Calculated properties

HSE06 on r²SCAN geometries run on Pt_i in a-SiN:H ([H] = 20 at.%), Fermi level at mid-gap (remark: not checked against measurements; the glass is a bond-switching model) finished: charge state with the lowest formation energy = 0.00 e
TASK on r²SCAN geometries run on GaP (F-43m) at a substitutional Se doping level of 3.9×10²⁰ cm⁻³ (P-site dopant fraction x = 1.56%), periodic array of neutral dopants, at the undoped r2SCAN lattice, no spin-orbit coupling (remark: the same calculation in HSE06 missed its lab check) finished: calculated energy gap change due to doping, between the band edges of host character = -0.018 eV
HSE06-D3(BJ)//r²SCAN+rVV10 run on bare wurtzite ZnO(10-10), ligand transfer O* + POCl3 → O-POCl2* + Cl*, which hands Cl to a top Zn atom (originally bonded to 3 O), 1.34 nm² cell (remark: not checked against measurements) finished: activation barrier relative to the adsorbed state = 0.20 eV, ETS relative to the separated reactants = -0.94 eV, transition-state energy relative to the final state, ETS − EFS = 2.73 eV
RPBE//rev-vdW-DF2 run on reaction Al(C2H5)2(acac)* → Al(C2H5)(acac)* + C2H5* on Al/Cu-terminated θ-CuAl2(101), acac: acetylacetonate (remark: the saddle has no imaginary mode on a rigid slab; the surface itself rearranges; the barrier may be too low, as DFT didn't follow the whole path; the barrier may be far too high, as the path may not begin at the reactant's lowest pose) finished: energy of the activated complex relative to the reactant in the gas phase = 1.81 eV
HSE run on ordered Hf0.5Zr0.5O2 in No. 7, tantalum dopant on a hafnium site adjacent to a zirconium monovacancy, an ordered alloy, in its lowest form at each charge (remark: its two charges lie on unlike sites or axes; not checked against measurements) finished: E(-/3-) - E_VBM = 1.82 eV, dε(-1/-3)/dP, referenced to the VBM = 16 meV/GPa, pressure coefficient of EC − ε(-1/-3) = -5 meV/GPa
r²SCAN on HSE06 geometries run on cubic diamond (C), substitutional magnesium atom adjacent to a substitutional sulfur atom, charge +1, spin 1/2, about C3v symmetry, nucleus: C with 4 C at 1.47 to 1.57 Å, 1.47 Å from the atom with the most spin, mean of 6 alike (remark: in a test radical the isotropic part was over 25% off the all-electron value) finished: A_iso(¹³C) = -8.14 MHz, dipolar ¹³C hyperfine coupling constant T (A∥ = a_iso + 2T) = 0.58 MHz
r²SCAN+rVV10 on rescaled r²SCAN geometries run on Ti2AlC in P63/mmc, interstitial P, under 1 bar each of PH3 and H2, if no compound forms (remark: not checked against measurements; beyond the dilute limit, so only a formal value) finished: base-10 logarithm of the solid solubility of phosphorus at 100 °C in atoms per matrix atom = 10.8, base-10 logarithm of the solid solubility of phosphorus at 400 °C in atoms per matrix atom = 6.2, base-10 logarithm of the solid solubility of phosphorus at 800 °C in atoms per matrix atom = 4.3
transition-state theory on HSE06-D3(BJ)//r²SCAN+rVV10 run on silanol-terminated SiO2(101) in the α-cristobalite structure, αOH = 4.9 OH/nm² (single silanols only), reaction O-H* + O-ZrCl3* → (O)2ZrCl2* + HCl (later ligand exchange; following O-H* + ZrCl4 → O-ZrCl3* + HCl; the grafted Zr is bonded to one O and one OH of the surface), 1.63 nm² cell (remark: r2SCAN+rVV10 missed its lab check on barriers; the products lie above the transition state) finished: log₁₀ of the first-order rate constant for barrier crossing at 100 °C, in s⁻¹ = 5.3, log₁₀ of the first-order rate constant for barrier crossing at 200 °C, in s⁻¹ = 6.9, log₁₀ of the first-order rate constant for barrier crossing at 300 °C, in s⁻¹ = 8.0, log₁₀ of the first-order rate constant for barrier crossing at 400 °C, in s⁻¹ = 8.7